| formula | symmetry | method | electron band mass [m_e] |
|---|---|---|---|
| rhombohedral LiBiMgCl6 | R3 | r2SCAN+rVV10 | 1.39 |
| Pb2Zn(BO3)2 | R-3 | r2SCAN | 1.09 |